DFT results

## Nb3WMo2 (Cm, No. 8), (010) surface, t_film = 8.0 Å
DFT-r2SCAN results
D(E) averaged from about 0.2 eV below to about 0.2 eV above E_F: 0.980 states/eV per atom

## MgZr3Pt2PdAl2 (Amm2, No. 38), (110) surface, t_film = 5.2 Å
DFT-PBEsol results
D(E) averaged from about 0.2 eV below to about 0.2 eV above E_F: 0.825 states/eV per atom

## Ag3Cu2 (R-3m, No. 166), (10-11) surface, t_film = 12.0 Å
DFT-HSE06 results
D(E) averaged from about 0.2 eV below to about 0.2 eV above E_F: 0.225 states/eV per atom

## Sc4PtCu2Al (R-3m), (11-20) surface, 6.9 Å film
DFT-r2SCAN results
D(E) averaged from about 0.2 eV below to about 0.2 eV above E_F: 0.853 states/eV per atom

## Cu3Ge (I4/mmm, No. 139), (100) surface, t_film = 14.7 Å
r2SCAN+SOC results
remark: doubtful
D(E) averaged from about 0.2 eV below to about 0.2 eV above E_F: 0.356 states/eV per atom

## La3Y2Au3, (001) film, about 11 Å thick (on the ordered crystal's own axes)
mBEEF results
D(E) averaged from about 0.2 eV below to about 0.2 eV above E_F: 1.324 states/eV per atom

## Pt3Ag2, thin (0001)-oriented layer, with a thickness of about 12 Å
HSE12s results
D(E) averaged from about 0.2 eV below to about 0.2 eV above E_F: 0.296 states/eV per atom

## Sr4YTe5 (I4/m)
MS0 results
D(E) averaged from about 0.2 eV below to about 0.2 eV above E_F: 0.296 states/eV per atom

## Ti3Ge (Cmcm, No. 63)
LDA (VWN) results
D(E) averaged from about 0.2 eV below to about 0.2 eV above E_F: 0.967 states/eV per atom

## Ta5Mn4Rh (P4/mmm, No. 123)
DFT-r2SCAN results
D(E) averaged from about 0.2 eV below to about 0.2 eV above E_F: 0.584 states/eV per atom

## CePdP (P63/mmc)
DFT-r2SCAN results
D(E) averaged from about 0.2 eV below to about 0.2 eV above E_F: 0.984 states/eV per atom
spin polarization around the Fermi energy: 83.91 %
largest on-site spin moment: 0.875 μB

## SrMgZn (P4/nmm, No. 129), (100) surface, t_film = 9.0 Å
r2SCAN+rVV10+SOC results
remark: doubtful
D(E) averaged from about 0.2 eV below to about 0.2 eV above E_F: 0.725 states/eV per atom

## GdPtP (P-6m2, No. 187), (11-20) surface, t_film = 8.2 Å
DFT-r2SCAN results
D(E) averaged from about 0.2 eV below to about 0.2 eV above E_F: 0.296 states/eV per atom
spin polarization around the Fermi energy: 14.80 %
largest on-site spin moment: 6.815 μB

## CaInN (P4/nmm)
MS0 results
D(E) averaged from about 0.2 eV below to about 0.2 eV above E_F: 0.118 states/eV per atom

## LaPtPdGa2 (P4/nmm, No. 129), (100) surface, t_film = 4.3 Å
DFT-r2SCAN results
remark: doubtful
D(E) averaged from about 0.2 eV below to about 0.2 eV above E_F: 0.557 states/eV per atom

## AuCuSnBi (P3m1)
DFT (LDA) results
D(E) averaged from about 0.2 eV below to about 0.2 eV above E_F: 0.444 states/eV per atom